| formula | system | functional | remark | result |
|---|---|---|---|---|
| clean β-Si<sub>3</sub>N<sub>4</sub>(0001) surface | C atom (bonded to H and C, and to Si of the surface) of intact adsorbed dicobalt hexacarbonyl tert-butylacetylene, adsorbate coverage of 0.67 per nm² | HSE06 ΔSCF on r2SCAN+rVV10 geometries | its lab check passed, but had no case like this; the surface is metastable, as it has a lower form; partly dissociated, with a bond stretched by over 18%; at best metastable, as a reacted form is lower; a bond of the surface opens | E<sub>B</sub>(C 1s) (adsorbate-free surface E<sub>vac</sub> = 0, calibrated to one experimental line) 287.87 eV |
| dehydrated amorphous SiO<sub>2</sub> with strained, exposed Si sites and 1.4 free OH/nm² | C atom (bonded to 3 H and C; one of 6 alike) of intact adsorbed SiH2(NHtBu)2, adsorbate coverage of 0.69 per nm² | PBEsol ΔSCF on r2SCAN+rVV10 geometries | its lab check passed, but had no case like this; one small patch, and a learned potential made the glass; the surface is metastable, as it has a lower form | E<sub>B</sub>(C 1s) (adsorbate-free surface E<sub>vac</sub> = 0, calibrated to one experimental line) 290.77 eV |
| bare Ge(100), with buckled dimers (p(2×2)) | C atom (bonded to 2 C and Co, and to Ge of the surface) of intact adsorbed dicobalt hexacarbonyl tert-butylacetylene, coverage 0.78 per nm² | PBEsol ΔSCF on r2SCAN+rVV10 geometries | its lab check passed, but had no case like this; partly dissociated, with a bond stretched by over 18% | E<sub>B</sub>(C 1s) (adsorbate-free surface E<sub>vac</sub> = 0, calibrated to one experimental line) 288.81 eV |
| hydroxylated α-Al2O3(0001), with 15.3 bridging OH per nm² | C atom (in a molecule with no bond to the surface; bonded to 3 H and Si; one of 3 alike) of intact adsorbed SiMe3(OEt), coverage 0.73 per nm² | PBEsol ΔSCF on r2SCAN+rVV10 geometries | its lab check passed, but had no case like this | E<sub>B</sub>(C 1s) (adsorbate-free surface E<sub>vac</sub> = 0, calibrated to one experimental line) 288.99 eV |
| bare GaN(10-10) | C atom (bonded to O and Mo; one of 5 alike) of intact adsorbed Mo(CO)6, coverage 1.01 per nm² | r2SCAN ΔSCF on r2SCAN+rVV10 geometries | its lab check passed, but had no case like this; less sure, as electrons probably drifted into a level that the hole pulls down | E<sub>B</sub>(C 1s) (adsorbate-free surface E<sub>vac</sub> = 0, calibrated to one experimental line) 292.00 eV |
| hydroxylated anatase TiO<sub>2</sub> (001) facet with 4.7 singly coordinated OH groups per nm² | C atom (bonded to H and 2 N; C-N 1.33 to 1.34 Å) of intact adsorbed 1,2,4-triazole, adsorbate coverage of 0.78 per nm² | PBEsol ΔSCF on r2SCAN+rVV10 geometries | the real surface's full reconstruction is left out | E<sub>B</sub>(C 1s) (adsorbate-free surface E<sub>vac</sub> = 0, calibrated to one experimental line) 291.84 eV |
| hydroxylated wurtzite ZnO(0001), with 5.6 bridging OH per nm² | C atom (in C10H14InO4; bonded to O and 2 C; one of 4 alike) of the adsorbed product of the step O-H* + In(acac)3 → O-In(acac)2* + Hacac, coverage 0.92 per nm² | PBEsol ΔSCF on r2SCAN+rVV10 geometries | its lab check passed, but had no case like this; the slab has an unscreened polarization field; the slab's own field lowers the top's lines by roughly 0.2 eV against the substrate's; the product may have lower forms; less sure, as electrons probably drifted into a level that the hole pulls down | E<sub>B</sub>(C 1s) (adsorbate-free surface E<sub>vac</sub> = 0, calibrated to one experimental line) 290.43 eV |
| bare Pd(111) | C atom (bonded to 3 C and Ru) of intact adsorbed Ru(EtCp)2, coverage 0.95 per nm² | RPBE ΔSCF on r2SCAN+rVV10 geometries | its lab check passed, but had no case like this; partly dissociated, with a bond stretched by over 18% | C 1s BE (vs. E<sub>F</sub>, one-point calibration to experiment) 284.59 eV |